- TlAl(SO4)2 (R-3m): DFT-r2SCAN computed band gap 4.73 eV
- Zn₂NbTi₂Sc (P4/mmm): DFT-PBE cell volume per atom 17.4 Å³/atom
- Ba3GeWO8 (R3m): DFT-HSE06 computed band gap 4.97 eV
- AuTlCl₄ (C2/c): DFT-HSE06 computed minimum vertical gap between the valence and conduction bands 2.46 eV
- NiBeS₂ (P4₂/mmc): r²SCAN+rVV10 cell volume per atom 14.9 Å³/atom
- CoPt2S4 (Fd-3m): DFT-r2SCAN magnetic moment per atom 0.00 μ_B/atom
- PdMnBaAs₂ (P4/nmm): DFT-r2SCAN mass per unit volume 6.44 g/cc, E_hull (compound itself excluded from the hull) 33 meV atom⁻¹, E_coh per atom 3.91 eV per atom, density of states at the Fermi level 0.39 per eV per atom
- BiLaF₆ (Pm): DFT-HSE06 formation energy -3.38 eV per atom